Calculated properties

Task: estimate the PET-OMat-S (machine-learned potential) result for HfZrTiN3 in P63mc.
Answer: second-order elastic constant C$_{44}$ 94.30 GPa, Poisson's ratio (Hill) 0.267, v$_L$ (polycrystal) 6.778 km s⁻¹, polycrystalline shear wave velocity 3.824 km s⁻¹ and Debye temperature from elastic constants 566.3 K

Task: estimate the DFT (PBEsol) result for cubic monocalcium aluminate in Fd-3m.
Answer: second-order elastic constant C$_{44}$ 87.65 GPa, Poisson's ratio (Hill) 0.366, v$_L$ (polycrystal) 8.257 km s⁻¹, polycrystalline shear wave velocity 3.798 km s⁻¹ and Debye temperature from elastic constants 577.0 K